DD-r2SCAN predicts that Si substituting for Hf (Si_Hf) in baddeleyite-type HfO2 (in its lowest form at each charge) (remark: the supercell may bias an open shell's anisotropy; not checked against measurements) has a lowest principal value of the elastic dipole (positive if it expands the crystal) (charge -1, Fermi level at the valence band top) of -0.5 eV, a middle principal value of the elastic dipole (positive if it expands the crystal) (charge -1, Fermi level at the valence band top) of 6.4 eV and a highest principal value of the elastic dipole (positive if it expands the crystal) (charge -1, Fermi level at the valence band top) of 9.3 eV. HSE06 gives interstitial Pt in 4H-SiC in P63mc (in its lowest form at each charge) (remark: not checked against measurements) a lowest principal value of the elastic dipole (positive if it expands the crystal) (charge +1, Fermi level at the valence band top) of 21.3 eV, a middle principal value of the elastic dipole (positive if it expands the crystal) (charge +1, Fermi level at the valence band top) of 31.2 eV and a highest principal value of the elastic dipole (positive if it expands the crystal) (charge +1, Fermi level at the valence band top) of 39.1 eV.